First-principles data

Calculations on cubic lanthanum gallate with hybrid DFT (HSE06) yield a magnetization M of 0.0 μB/atom.
With r2SCAN+rVV10, we obtain for Ho₃TlS (Pnma, no. 62) an average volume per atom of 25 Å3/atom.
With HSE06, on the structure from r2SCAN+U, of the electrons alone, at long wavelengths, we obtain for Y₂FeCrO₆ (P2₁/c, no. 14) a HSE06 refractive index of 2.193 and an optical birefringence from the HSE06 hybrid functional of 0.047.
Calculations on Na₂ZnGeO₄ (P2/m, no. 10) with DFT (r2SCAN) yield an elastic shear modulus of 72 GPa and a Young's modulus E of 182 GPa.